DFT results

With transition-state theory on optB88-vdW//r²SCAN+rVV10, we obtain for the reaction N-H* + MoCp2H2 → N-MoH(C5H5)2* + H2 (MoCp2H2 = bis(cyclopentadienyl)dihydridomolybdenum) on a-Si3N4 surface bearing 4.3 NH2 groups and 4.3 NH groups per nm² (lateral cell area 1.16 nm², under 10 Pa of gas) (remark: r2SCAN+rVV10 missed its lab check on sticking probabilities; its edge-sharing tetrahedra may be unusually reactive; one patch of a glass that a learned potential made; the slab has a lower form; with estimated vibrations) a log10 of the rate constant from the adsorbed state in s⁻¹ at 250 °C of -11.4.